formula & space group & case & method & calculated band gap [eV] & lab value \\
\hline
Ta2Si & P-3m1 & -1% biaxial strain in the (10-10) plane & LDA & 0.00 & unstrained Ta2Si (I4/mcm): band gap 0 eV (metallic, no gap) \\
Li3MoO3F3 & R3 & -1% biaxial strain in the (0001) plane & HSE06 & 5.61 & - \\
Ba2Rh2Al & R-3m & - & HSE06 & 0.00 & - \\
Al2O3 & R3m & +3% biaxial strain in the (0001) plane & BLYP+D3(BJ) & 3.84 & unstrained Al2O3 (α, R-3c): band gap 8.8 eV (direct) \\
β-Ge3N4 & P63/m & -2% biaxial strain in the (10-10) plane & HSE06 & 3.87 & - \\
CsBrF6 & R-3m & +0.75% biaxial strain in the (11-20) plane & r2SCAN+D4 & 4.11 & - \\
Zr3Cu & P4/mmm & - & PBEsol & 0.00 & - \\
Na2BaS2 & P-3m1 & - & HSE06 & 4.03 & - \\
Zr2CuAl2 & P4/mbm & on the lattice of Zr2AuAl2 & r2SCAN+rVV10 & 0.00 & - \\
cubic WO3 & - & +4.5% shear strain between [001] and [110] & HSE06 & 1.71 & unstrained WO3 (phase not stated): band gap 2.7 eV (indirect, approximate) \\
HfSeTe & P3m1 & at 3 GPa & rVV10 & 0.00 & - \\
ScCo3B2 & P6/mmm & +2% uniaxial strain along [11-20] & HSE06 & 0.00 & - \\